1. Ba2Mg6Si3 (P-62m, hexagonal): DFT (r2SCAN) mass density 2.94 g/cc, decomposition energy (negative if stable) 49 meV/atom, cohesive energy of the solid 2.85 eV per atom, electronic density of states at the Fermi level N(E_F) 0.39 per eV per atom
2. TaNbReB4 (Imm2, orthorhombic): DFT (r2SCAN) mass density 11.83 g/cc, decomposition energy (negative if stable) 274 meV/atom, cohesive energy of the solid 7.10 eV per atom, electronic density of states at the Fermi level N(E_F) 0.35 per eV per atom
3. Ag2ZnSnS4 (I-4, tetragonal): DFT (r2SCAN) mass density 4.77 g/cc, decomposition energy (negative if stable) -12 meV/atom, cohesive energy of the solid 3.28 eV per atom [measured: density = 4.822 g/cm³ (pirquitasite, calculated from X-ray cell, X-ray diffraction)]
4. gamma-MoC (P-6m2, hexagonal): DFT (r2SCAN) mass density 8.66 g/cc, decomposition energy (negative if stable) -58 meV/atom, cohesive energy of the solid 6.77 eV per atom, electronic density of states at the Fermi level N(E_F) 0.19 per eV per atom [measured: density = 8.774 g/cm³ (WC type, 298 K, theoretical, from lattice constants)]
5. Zr3N2 (R-3c, rhombohedral): DFT (r2SCAN) mass density 6.93 g/cc, decomposition energy (negative if stable) 31 meV/atom, cohesive energy of the solid 6.90 eV per atom, electronic density of states at the Fermi level N(E_F) 0.38 per eV per atom
6. RbCuO2 (Cmcm): r²SCAN+U+rVV10 mass density 3.98 g/cc, decomposition energy (negative if stable) -13 meV/atom
7. KHg2Cl5 (P21/m, monoclinic): r²SCAN+rVV10 mass density 4.73 g/cc, decomposition energy (negative if stable) 19 meV/atom, cohesive energy of the solid 2.33 eV per atom
8. Y3RuO7 (C2221): DFT (r2SCAN) mass density 5.61 g/cc, decomposition energy (negative if stable) -9 meV/atom, cohesive energy of the solid 6.55 eV per atom
9. ilmenite-type ZnTiO3: vdW-DF3-opt2 mass density 5.16 g/cc, decomposition energy (negative if stable) 10 meV/atom [measured: density = 5.12 g/cm³ (298 K)]
10. Ti2WPd (Fm-3m, cubic): DFT (r2SCAN) mass density 10.35 g/cc, cohesive energy of the solid 5.63 eV per atom, electronic density of states at the Fermi level N(E_F) 0.36 per eV per atom
11. Sc4Zn (I4/mmm, tetragonal): DFT (PBEsol) mass density 3.78 g/cc, decomposition energy (negative if stable) 48 meV/atom, electronic density of states at the Fermi level N(E_F) 1.57 per eV per atom
12. NiTeO4 (P2/c, monoclinic): DFT (r2SCAN) mass density 6.44 g/cc, decomposition energy (negative if stable) 9 meV/atom, cohesive energy of the solid 4.16 eV per atom
13. KCo2N2 (I4/mcm, tetragonal): r²SCAN+rVV10 mass density 3.74 g/cc, decomposition energy (negative if stable) 123 meV/atom, cohesive energy of the solid 4.13 eV per atom, electronic density of states at the Fermi level N(E_F) 0.14 per eV per atom
14. BaHf(BO3)2 (R-3, rhombohedral): DFT (r2SCAN) mass density 5.53 g/cc, decomposition energy (negative if stable) -34 meV/atom, cohesive energy of the solid 6.99 eV per atom
15. Li3BiO4 (Pnma, orthorhombic): DFT (r2SCAN) mass density 4.94 g/cc, decomposition energy (negative if stable) 53 meV/atom, cohesive energy of the solid 3.92 eV per atom
16. Cu3PS4 (Pmn21, orthorhombic): r²SCAN+rVV10 mass density 4.29 g/cc, decomposition energy (negative if stable) -69 meV/atom, cohesive energy of the solid 3.90 eV per atom
17. Mn3Fe (Immm, orthorhombic): DFT (r2SCAN) mass density 7.28 g/cc, decomposition energy (negative if stable) 47 meV/atom, cohesive energy of the solid 3.54 eV per atom, electronic density of states at the Fermi level N(E_F) 0.75 per eV per atom
18. weberite-type Y3TaO7 (C2221, orthorhombic): DFT (r2SCAN) mass density 6.35 g/cc, decomposition energy (negative if stable) -12 meV/atom, cohesive energy of the solid 7.37 eV per atom
19. Ca5Si2Sb (I4/mcm, tetragonal): DFT (r2SCAN) mass density 2.82 g/cc, decomposition energy (negative if stable) -31 meV/atom, cohesive energy of the solid 3.59 eV per atom, electronic density of states at the Fermi level N(E_F) 0.07 per eV per atom
20. CsLiBrCl (P4/nmm, tetragonal): r²SCAN+rVV10 mass density 3.57 g/cc, decomposition energy (negative if stable) 27 meV/atom, cohesive energy of the solid 3.36 eV per atom
21. Ti3SnN (Pm-3m, cubic): DFT (r2SCAN) mass density 6.17 g/cc, decomposition energy (negative if stable) 96 meV/atom, cohesive energy of the solid 5.40 eV per atom, electronic density of states at the Fermi level N(E_F) 0.74 per eV per atom
22. CuMgP2O7 (P21/c): r²SCAN+U mass density 3.67 g/cc, decomposition energy (negative if stable) -12 meV/atom
23. sulvanite Cu3NbTe4: r²SCAN+rVV10 mass density 6.40 g/cc, decomposition energy (negative if stable) -77 meV/atom, cohesive energy of the solid 3.98 eV per atom
24. Hf2Pd (I4/mmm): r²SCAN+rVV10 mass density 13.50 g/cc, decomposition energy (negative if stable) -48 meV/atom, cohesive energy of the solid 6.49 eV per atom, electronic density of states at the Fermi level N(E_F) 0.55 per eV per atom